Calculated properties

Q: What does DFT (PBEsol) give for a neutral F interstitial in Ca2CrPO7 (Cm) (33-atom cell)?
A: The D(E) averaged from about 0.4 eV below to about 0.4 eV above E_F is 0.218 states/eV per atom, the near-E_F spin polarization is 84.54 %, the net magnetic moment of the simulation cell (spin only) is 2 μ_B and the largest single-site spin moment (m_max) is 0.590 μ_B.

Task: estimate the r2SCAN meta-GGA result for a neutral scandium monovacancy (VSc) (5-fold site) in Pd2Sc3 (R-3, #148) (30-site supercell).
Answer: D(E) averaged from about 0.4 eV below to about 0.4 eV above E_F 0.975 states/eV per atom

Task: estimate the r2SCAN meta-GGA result for the (10-11) surface of W7Co6 (R-3m) (12.2 Å film).
Answer: surface energy γ 3.6 J m-2

Task: estimate the r²SCAN+rVV10 result for a sheet of Ta3Te2 (I4/mmm) (2 layers).
Answer: E_vac − E_F 3.8 eV

Q: What does MS0 give for the (010) surface of TiNiCu2 (P21/m) (7.5 Å film)?
A: The computed band-gap energy is 0.0 eV.

Task: estimate the HSE06 hybrid DFT result for the AuC2Hf4P(11-20) surface (P-6m2, #187) (6.6 Å thick film) (remark: doubtful: it includes the strain energy of another functional's geometry).
Answer: surface energy γ 2.3 J m-2

Q: What does SG4 give for the (010) surface of MgY3Ir3Zn2 (Amm2) (12.2 Å film) (remark: doubtful: it includes the strain energy of another functional's geometry)?
A: The surface energy γ is 1.6 J m-2.

Q: What does HSEsol give for the AlLa3Pd6Zn2(10-10) surface (P-3m1, #164) (14.7 Å thick film)?
A: The E_vac − E_F is 3.9 eV.

Q: What does HSE06 hybrid DFT give for fluorine-site sulfur (SF) (3-fold site) in B3Be3F4LiO9Sr3 (R3m, #160) (1 out of 8) (remark: doubtful: it includes the strain energy of another functional's geometry)?
A: The substitution energy is 7.6 eV.

Task: estimate the HSE06 hybrid DFT result for lanthanum-site lutetium (LuLa) in rhombohedral lanthanum aluminate (1 out of 8).
Answer: a-axis lattice constant 5.346 Å, lattice constant c 13.03 Å, avg. dopant–NN distance (12 neighbors) 2.641 Å and ΔV_atom/V_atom -0.727 %

Task: estimate the r²SCAN+SOC result for Cd substituting for Ga in CaZn2GaSi (I-4m2) (1 in 5) (remark: doubtful: it includes the strain energy of another functional's geometry).
Answer: substitution energy 0.4 eV

Q: What does r²SCAN+SOC give for the Cu6La2Sr(10-10) surface (P6/mmm, #191) (12.8 Å thick film) (remark: doubtful: it includes the strain energy of another functional's geometry)?
A: The surface energy γ is 1.2 J m-2.